Crystal	System	Method	Remark	Reaction energy (from the separated reactants to the adsorbed products) [eV]
amorphous MoO3 with 4.1 OH/nm² (model of the native oxide on Mo)	reaction O-H* + Ru(tmm)(CO)3 → O-Ru(CO)3(tmm·H)* (Ru(tmm)(CO)3 = tricarbonyl(trimethylenemethane)ruthenium) at a full inhibitor layer of butylphosphonic acid (bound by BuPO3H2 + OH* → PC4H10O3* + H2O; 3.4 per nm²), less one molecule per cell,, surface cell area 1.46 nm²	optB88-vdW//r2SCAN+rVV10	not checked against measurements; one patch of a glass that a learned potential made; the reference layer relaxed to a lower form	0.61
amorphous HfO2 with 6.7 OH/nm²	reaction O-H* + Hf(NMe2)4 → O-Hf(NMe2)3* + HNMe2 (Hf(NMe2)4 = tetrakis(dimethylamido)hafnium) at a full inhibitor layer of benzoic acid (bound by PhCOOH + OH* → C7H5O2* + H2O; 5.0 per nm²), less one molecule per cell,, surface cell area 1.19 nm²	optB88-vdW//r2SCAN+rVV10	not checked against measurements; a surface atom is drawn up, over an unknown barrier; one patch of a glass that a learned potential made; the inhibitors move aside, over an unknown barrier	0.90
amorphous Al2O3 with 7.2 OH/nm²	reaction C5H7O2* + H2O → Hacac + OH* at a full inhibitor layer of acetylacetone (enol) (bound by Hacac + OH* → C5H7O2* + H2O; 3.6 per nm²), surface cell area 1.11 nm²	optB88-vdW//r2SCAN+rVV10	r2SCAN+rVV10 missed its lab check on layers' densities and losses; one patch of a glass that a learned potential made; the gaseous product is hardly bound there; the slab has a lower form	0.34
pristine Mo(110)	reaction AlCl3 → AlCl* + Cl* + Cl* at a full inhibitor layer of butanethiol (bound by BuSH → C4H9S* + ½ H2; 5.9 per nm²), surface cell area 1.54 nm²	rev-vdW-DF2//r2SCAN+rVV10	not checked against measurements; the inhibitors move aside, over an unknown barrier	0.33